DFT results

HSE06 run on NaBaPdF6 in C2 finished: calculated band gap = 2.91 eV
r2SCAN run on Sr6In5Sn in Cmmm finished: mean Bader charge (Sr) = 1.28 e, mean Bader charge (In) = -1.20 e, mean Bader charge (Sn) = -1.70 e
HSE06 run on Cs2TbHoS4 in P-3m1 (remark: 4f levels left out) finished: calculated band gap = 3.06 eV
r2SCAN run on Sr3WN3 in Cmcm finished: magnetic moment = 0.09 μB per atom